DFT results

one adsorbed Ge atom on an W(211) substrate / transition-state theory on RPBE with PBEsol's prefactor (remark: the same calculation in r2SCAN+rVV10 missed its lab check on barriers) / rate per path of hopping in the second easiest direction (25 °C) 5.6e-11 s⁻¹ / rate per path of hopping in the second easiest direction (100 °C) 2e-06 s⁻¹ / rate per path of hopping in the second easiest direction (250 °C) 0.32 s⁻¹ / rate per path of hopping in the second easiest direction (400 °C) 250 s⁻¹